First-principles data

## V2RuC [R-3m, rhombohedral]
r2SCAN results
width of hyperbolic range: 0.00 eV
mean interband ε2 from 800 to 2500 nm: 54

## Mg3Zn5Ga2 [C2/c, monoclinic]
r2SCAN results
width of hyperbolic range: 0.00 eV
mean interband ε2 from 800 to 2500 nm: 96

## Ti2NbCu2Zn5 [P4/mbm, tetragonal]
r2SCAN results
width of hyperbolic range: 0.00 eV
mean interband ε2 from 800 to 2500 nm: 41

## Au3Sn2Bi3 [Cmcm]
r2SCAN+rVV10 results
width of hyperbolic range: 0.00 eV
mean interband ε2 from 800 to 2500 nm: 74

## K2Au [I4/mcm, tetragonal]
r2SCAN results
width of hyperbolic range: 0.09 eV
mean interband ε2 from 800 to 2500 nm: 8.5

## Mg3Ag3Au2 [Pmmm]
r2SCAN results
width of hyperbolic range: 0.00 eV
mean interband ε2 from 800 to 2500 nm: 35

## Ni7GaAs2Te2 [I4/mmm]
r2SCAN results
width of hyperbolic range: 0.26 eV
mean interband ε2 from 800 to 2500 nm: 49

## RhGa2Ge [Cmcm, orthorhombic]
r2SCAN results
width of hyperbolic range: 0.06 eV
mean interband ε2 from 800 to 2500 nm: 35

## SrCa6Mg5 [Cmmm]
r2SCAN results
width of hyperbolic range: 0.00 eV
mean interband ε2 from 800 to 2500 nm: 30

## Au2SnBi [Pm, monoclinic]
r2SCAN results
width of hyperbolic range: 0.00 eV
mean interband ε2 from 800 to 2500 nm: 56

## Dy2CuGe6 [Amm2, orthorhombic]
r2SCAN results
width of hyperbolic range: 0.00 eV
mean interband ε2 from 800 to 2500 nm: 51

## Zr2CoZn3 [R-3m, rhombohedral]
r2SCAN results
width of hyperbolic range: 0.00 eV
mean interband ε2 from 800 to 2500 nm: 40

## MgNbB4 [P6/mmm, hexagonal]
r2SCAN results
width of hyperbolic range: 0.00 eV
mean interband ε2 from 800 to 2500 nm: 9.6

## Mg4CdIn3 [P4/mmm, tetragonal]
r2SCAN results
width of hyperbolic range: 0.00 eV
mean interband ε2 from 800 to 2500 nm: 23

## Ca2Ni4PtGe3 [P-4m2, tetragonal]
r2SCAN results
width of hyperbolic range: 0.00 eV
mean interband ε2 from 800 to 2500 nm: 28

## Ba2MgPd4Sb3 [P-4m2]
r2SCAN results
width of hyperbolic range: 0.00 eV
mean interband ε2 from 800 to 2500 nm: 24